Simulation summary

According to r2SCAN+rVV10 shifted to the HSE06 gap, rhombohedral Bi2Sn3Te6 in #166 has a refractive index at 589 nm (across c) of 4.24 and a refractive index at 589 nm (along c) of 4.18. According to r2SCAN shifted to the HSE06 gap, WO3 in Pm has a refractive index at 589 nm (at 50° from c) of 2.17, a refractive index at 589 nm (at 40° from a) of 2.27 and a refractive index at 589 nm (along b) of 2.31. In experiments on WO3 (P21/c), the refractive index is 2.3. According to r2SCAN+U shifted to the HSE06 gap, rhombohedral BiNiSc2O6 in #146 has a refractive index at 589 nm (across c) of 2.87 and a refractive index at 589 nm (along c) of 2.28. According to r2SCAN+U+rVV10 shifted to the HSE06 gap, trigonal RbCrGe2Cl8 in #147 has a refractive index at 589 nm (across c) of 2.07 and a refractive index at 589 nm (along c) of 2.01. At the r2SCAN+U+rVV10 shifted to the HSE06 gap level, monoclinic CrN6H18I7 in #12 shows a refractive index at 589 nm (along b) of 1.86, a refractive index at 589 nm (at 5° from c) of 2.25 and a refractive index at 589 nm (nearly perpendicular to the bc plane) of 3.44. According to r2SCAN+rVV10 shifted to the HSE06 gap, monoclinic Rb3YBi2S6 in #12 has a refractive index at 589 nm (perpendicular to the ab plane) of 2.53, a refractive index at 589 nm (along a) of 2.82 and a refractive index at 589 nm (along b) of 2.82. At the r2SCAN+U shifted to the HSE06 gap level, hexagonal YMnO3 in #185 shows a refractive index at 589 nm (across c) of 2.17 and a refractive index at 589 nm (along c) of 2.20. In the lab, YMnO3 (P63cm) shows a refractive index of 4 (hexagonal, far infrared, 15 to 50 cm-1, far-infrared transmission). According to r2SCAN+U shifted to the HSE06 gap, Ni2MnO2(BO3) in Pbam has a refractive index at 589 nm (along a) of 2.15, a refractive index at 589 nm (along b) of 1.99 and a refractive index at 589 nm (along c) of 2.21. According to r2SCAN shifted to the HSE06 gap, tetragonal RbCuCl2F in #140 has a refractive index at 589 nm (across c) of 1.84 and a refractive index at 589 nm (along c) of 1.93. According to r2SCAN+rVV10 shifted to the HSE06 gap, monoclinic Sr(NH3)2I2 in #12 has a refractive index at 589 nm (at 47° from c) of 1.67, a refractive index at 589 nm (along b) of 1.74 and a refractive index at 589 nm (at 38° from a) of 1.77. At the r2SCAN shifted to the HSE06 gap level, orthorhombic MgPt3O6 in #65 shows a refractive index at 589 nm (along a) of 3.02, a refractive index at 589 nm (along b) of 3.06 and a refractive index at 589 nm (along c) of 2.60. According to r2SCAN+U shifted to the HSE06 gap, monoclinic Sr3Cr2TiO9 in #5 has a refractive index at 589 nm (at 41° from c) of 2.51, a refractive index at 589 nm (along b) of 2.51 and a refractive index at 589 nm (at 42° from a) of 3.18. At the r2SCAN shifted to the HSE06 gap level, monoclinic KB4O6F in #9 shows a refractive index at 589 nm (nearly perpendicular to the ab plane) of 1.44, a refractive index at 589 nm (along b) of 1.54 and a refractive index at 589 nm (at 7° from a) of 1.54. According to r2SCAN shifted to the HSE06 gap, EuB2H6 in C2/m has a refractive index at 589 nm (at 49° from c) of 1.95, a refractive index at 589 nm (at 14° from a) of 2.05 and a refractive index at 589 nm (along b) of 2.05. At the r2SCAN+rVV10 shifted to the HSE06 gap level, triclinic C12H12F4O8Zn in #2 shows a refractive index at 589 nm (at 43° from a) of 1.52, a refractive index at 589 nm (at 10° from b) of 1.72 and a refractive index at 589 nm (at 36° from c) of 1.75. According to r2SCAN+rVV10 shifted to the HSE06 gap, rhombohedral VHSeS in #160 has a refractive index at 589 nm (across c) of 4.45 and a refractive index at 589 nm (along c) of 3.56. According to r2SCAN shifted to the HSE06 gap, monoclinic Sr2SnO(PO4)2 in #15 has a refractive index at 589 nm (at 19° from c) of 1.72, a refractive index at 589 nm (at 50° from a) of 1.73 and a refractive index at 589 nm (along b) of 1.74. According to r2SCAN shifted to the HSE06 gap, Na2SrPuS4 in P2/m has a refractive index at 589 nm (at 33° from a) of 2.32, a refractive index at 589 nm (at 13° from c) of 2.75 and a refractive index at 589 nm (along b) of 2.82. According to r2SCAN+U+rVV10 shifted to the HSE06 gap, rhombohedral Na2PbMnBr6 in #146 has a refractive index at 589 nm (across c) of 2.03 and a refractive index at 589 nm (along c) of 2.02. At the r2SCAN shifted to the HSE06 gap level, Na5Eu4Si4O16F in I-4 shows a refractive index at 589 nm (across c) of 1.75 and a refractive index at 589 nm (along c) of 1.77. According to r2SCAN shifted to the HSE06 gap, monoclinic La2O2(CO3) in #15 has a refractive index at 589 nm (along a) of 1.88, a refractive index at 589 nm (along b) of 1.88 and a refractive index at 589 nm (perpendicular to the ab plane) of 1.92. According to r2SCAN+rVV10 shifted to the HSE06 gap, hexagonal PbS in #194 has a refractive index at 589 nm (across c) of 3.24 and a refractive index at 589 nm (along c) of 4.44. Measurements on PbS (Fm-3m) find a refractive index of 4.3 (at 632 nm, 298 K) and a refractive index of 4.17 (extrapolated to infinite wavelength). According to r2SCAN shifted to the HSE06 gap, monoclinic Sr2GeO4 in #14 has a refractive index at 589 nm (at 7° from c) of 1.77, a refractive index at 589 nm (nearly perpendicular to the bc plane) of 1.79 and a refractive index at 589 nm (along b) of 1.80. At the r2SCAN+rVV10 shifted to the HSE06 gap level, triclinic C12H8FN2O2V in #2 shows a refractive index at 589 nm (at 33° from a) of 1.77, a refractive index at 589 nm (at 35° from c) of 2.11 and a refractive index at 589 nm (at 56° from c) of 2.36.